Computed values

DFT-r2SCAN gives a Ga atom (bonded to 5 O; 3.19 Å from the defect) at an O vacancy holding two H (charge +2; as one H on metal and a hydroxyl; the missing O was bonded to 2 In and 2 Zn; nearest metals Zn at 1.8 Å, In at 2.1 Å, In at 2.4 Å, Zn at 3.0 Å and Ga at 3.4 Å) in amorphous 1:1:2 indium-gallium-zinc oxide (remark: such values missed their lab check; a learned potential made the glass; the sign means little, as η is near 1) a quadrupole coupling C_Q of ⁷¹Ga of 17.5 MHz and a field-gradient asymmetry η of 0.90.
harmonic transition-state theory on optB88-vdW//rev-vdW-DF2 predicts that the reaction Ru(C6H6)(chd)* + O* → Ru(cyclo[CH2CHCHCHCHCH])(C6H6)* + OH* on Ru(0001) (chd: 1,3-cyclohexadiene) (remark: the same calculation in rev-vdW-DF2 missed its lab check on barriers) has a log10 of the forward rate constant in s⁻¹ (200 °C, per site at unit coverages) of -6.2, a log10 of the forward rate constant in s⁻¹ (300 °C, per site at unit coverages) of -2.9, a log10 of the forward rate constant in s⁻¹ (400 °C, per site at unit coverages) of -0.5 and a log10 of the backward rate constant in s⁻¹ (300 °C, per site at unit coverages) of -17.4.
BEEF-vdW on rescaled rev-vdW-DF2 geometries predicts that Ti in place of one Si atom in the top plane of the Si-terminated NiSi2(111) surface (Ti relaxes off the site) (remark: the same calculation in rev-vdW-DF2 missed its lab check on pure metals) has a substitution energy (Ti taken from solid Ti, Si returned to solid Si) of -0.38 eV and a segregation energy (from the like site 4.6 Å deep, negative if this site is favored) of 0.12 eV.
RPA+rSE@PBEsol//r2SCAN+rVV10 predicts that the AlCl3 + bare rutile SnO2(110) system (intact molecule, surface coverage 0.78 nm^-2) (remark: not checked against measurements; partly dissociated, with a bond stretched by over 18%; depends on the slab's thickness; counts from the monomer, though the vapour can be largely dimers) has an adsorption energy (negative if bound) of -3.08 eV.
DFT-r2SCAN predicts that Na diffusion via vacancies in nickel monoaluminide (space group Pm-3m) (occupying the Ni lattice site, associated with a missing Ni atom) (remark: this method missed its lab check; an upper bound) has an activation energy of diffusion at a fixed vacancy concentration of 2.78 eV.
DFT-r2SCAN predicts that an In atom (neighbours O at 2.08, 2.11, 2.12, 2.16 and 2.18 Å; nearest metal In at 3.09 Å; 2.73 Å from the defect) at interstitial H (charge 0; as H on metal; nearest metals Zn at 1.7 Å, In at 2.7 Å, In at 2.7 Å, In at 2.8 Å and In at 3.0 Å) in amorphous 4:1:1 indium-gallium-zinc oxide (remark: a learned potential made the glass; this method's Ga and In couplings were 30 to 70% too small in two measured radicals; the isotropic part lacks core polarization; this form is never the stable one in HSE06) has an isotropic ¹¹⁵In hyperfine coupling of -39.7 MHz, a principal ¹¹⁵In hyperfine value (smallest in size) of -38.5 MHz, a principal ¹¹⁵In hyperfine value (middle in size) of -39.7 MHz and a principal ¹¹⁵In hyperfine value (largest in size) of -40.9 MHz.
rev-vdW-DF2//r2SCAN+rVV10 predicts that SnCl4 adsorbed on a-HfO2 with an OH site density of 6.7 sites/nm² (simulation cell cross-section 1.19 nm²) (remark: not checked against measurements; one patch of a glass that a learned potential made) has a molecular adsorption energy (negative if bound) of -1.75 eV.
DFT-HSE06 gives La(Al) in corundum (aluminum(III) oxide) (charge +2, spin 1, about C1 symmetry, nucleus: La with 10 O at 2.13 to 3.02 Å, part of the defect, 4.14 Å from the atom with the most spin) a net spin on the atom (in its Voronoi cell) of 0.049 electrons, a net s spin on the atom (in its PAW sphere) of 0.005 electrons, a net p spin on the atom (in its PAW sphere) of 0.030 electrons, a net d spin on the atom (in its PAW sphere) of 0.014 electrons and a net f spin on the atom (in its PAW sphere) of 0.005 electrons.
rev-vdW-DF2 predicts that a parallel bilayer of PtSe2 in AbC AbC stacking (sites lettered from the bottom, anions in capitals) (remark: not checked against measurements) has a valence band maximum relative to the vacuum above of -5.117 eV and a conduction band minimum relative to the vacuum above of -4.831 eV.
CCSD(T)//ωB97X-D3(BJ) gives the dissociation of an isolated NbOF molecule into NbO and F⁻ upon capture of a free electron (remark: not checked against measurements; some of this molecule's thresholds have a large triples correction) a thermochemical threshold energy at 0 K of 2.43 eV.
optB88-vdW//rev-vdW-DF2 gives the reaction CH3CN* + O* → CH2CN* + OH* on the Co(0001) surface (remark: the same calculation in rev-vdW-DF2 missed its lab check) an activation barrier from the separately adsorbed reactants of 1.37 eV.
r2SCAN on HSE06 geometries gives a vacancy of C next to interstitial H in C (space group Fd-3m) (charge 0, spin 3/2, about C3v symmetry, nucleus: H with 1 C at 1.12 Å, part of the defect, 1.95 Å from the atom with the most spin) (remark: a state with opposed spins is lower; not HSE06's ground state) an isotropic ¹H hyperfine coupling a of 1.54 MHz, an axial ¹H hyperfine coupling b (A∥ = a + 2b) of 7.12 MHz and a net spin on the atom (in its Voronoi cell) of 0.177 electrons.
HSE06 on r2SCAN geometries predicts that As-doped Ge (Fd-3m, 3.12 at.% substitutional As, 1.4×10²¹ cm⁻³) (periodically repeated neutral dopants, lattice constants fixed at the undoped r2SCAN values, no SOC, L-point conduction band edge) (remark: not checked against measurements; the Fermi level is uncertain; the sampled k-points may miss some valleys) has a Fermi level above the conduction band edge of 0.502 eV.
r2SCAN+rVV10 gives wurtzite AlN with 8.33% Sr and 8.33% Hf on the cation sublattice (zero pressure, one Al40Sr4Hf4N48 SQS) (remark: this method missed its lab check) an electromechanical coupling kt² of 6.8 %.
r2SCAN on r2SCAN+rVV10 geometries gives a surface W atom (bonded to 10 W, and to S of the adsorbate; level with the adsorbate-free surface's top heavy atom; one of 2 alike) beside reacted SF6 (split into FS (on W) and 5 × F (on W)) on bare (110)-oriented tungsten surface (adsorbed at a surface density of 0.88 × 10¹⁴ per cm²) (remark: other products may be lower) a Bader charge of W (ground state) of 0.24 e and a Bader charge of W (with the core hole, counting its charge) of -0.35 e.
PBE0-D3(BJ)//ωB97X-D3(BJ) predicts that the gas-phase abstraction Pt(MeCp)(CH3)3 + OH → Pt(cyclo[C(CH2)CHCHCHCH])(CH3)3 + H2O (remark: the same calculation in ωB97M-V missed its lab check on transition metals' reaction enthalpies) has a reaction enthalpy at 298 K of -108.1 kJ/mol.
r2SCAN-D4//ωB97X-D3(BJ) gives the gas-phase ion-pair formation e⁻ + As(iPr)Cl2 → As(iPr)Cl⁺ + Cl⁻ + e⁻ (remark: not checked against measurements) a thermochemical threshold energy at 0 K of 7.68 eV.
RPBE predicts that L12 Pt3Ag (space group Pm-3m) (remark: not checked against measurements) has a squared Drude plasma energy of 38.3 eV².
scalar-relativistic MP2 predicts that an isolated pair of neutral Cd and W atoms (lowest electronic state found, relative to the separate atoms) (remark: not checked against measurements) has an interaction energy (0.45 Å apart) of 5476.3 eV, an interaction energy (0.9 Å apart) of 422.5 eV and an interaction energy (1 Å apart) of 261.7 eV.
DFT-r2SCAN gives an O atom (bonded to 1 In, 1 Ga and 1 Zn; 3.35 Å from the defect) at interstitial H (charge -1; as H on metal; nearest metals Zn at 1.7 Å, Zn at 1.8 Å, Zn at 2.9 Å, In at 3.0 Å and Ga at 3.6 Å) in amorphous InGaZnO4 of low density (5.24 g/cm³) (remark: not checked against measurements; a learned potential made the glass; usually not the lowest form at this charge; includes a lasting rearrangement of the glass; without the cell's charged background, about 0.2 eV higher per unit of positive charge; with the core hole its sign may differ) an initial-state O 1s binding-energy shift (relative to its element's mean in the defect-free film) of -0.10 eV and an initial-state O 1s binding-energy shift (relative to the same atom without the defect) of 0.01 eV.
CCSD(T)//ωB97X-D3(BJ) gives gaseous Te(OH)(OMe) (name: hydroxo(methoxo)tellurium) (remark: not checked against measurements) a vertical ionization energy of 8.42 eV, an adiabatic ionization energy of 8.14 eV, an adiabatic electron affinity of 1.03 eV and an anion vertical detachment energy of 2.68 eV.
DFT-r2SCAN predicts that an O atom (bonded to 4 In; 3.11 Å from the defect) at an O vacancy holding one H (charge +1; as H on metal; the missing O was bonded to 1 In and 3 Zn; nearest metals In at 2.0 Å, Zn at 2.1 Å, Zn at 2.2 Å, Zn at 2.7 Å and Zn at 3.2 Å) in amorphous 3:1:1 indium-gallium-zinc oxide (remark: such values missed their lab check; a learned potential made the glass; the sign means little, as η is near 1) has a quadrupole coupling C_Q of ¹⁷O of -2.50 MHz and a field-gradient asymmetry η of 0.98.
DFT-r2SCAN gives the Σ33 (714)[11-2] symmetric tilt grain boundary in fcc Al a radius of the largest interstitial hole, to the nearest nucleus of 2.40 Å.
r2SCAN ΔSCF predicts that B on Si's site next to C on N's site in β-Si3N4 (space group P63/m) (charge 0, on the N site with 3 Si at 1.73 Å, atom: C with 1 B at 1.75 Å, 1 N at 1.87 Å and 2 Si at 1.89 Å, part of the defect) (remark: such values missed their lab check) has a core-level C 1s binding-energy shift (relative to C on Si's site at charge 0) of -5.17 eV, an initial-state part of the C 1s shift (relative to C on Si's site at charge 0) of -4.74 eV and a final-state (screening) part of the C 1s shift (relative to C on Si's site at charge 0) of -0.43 eV.